Computed values

strontium telluride (100) on a tellurium dioxide (101) substrate was studied in r2SCAN+rVV10 with HSE06 band edges, where its Ev(SrTe) - Ev(TeO2) equals 2.50 eV and its Ec(SrTe) - Ec(TeO2) equals 0.573 eV.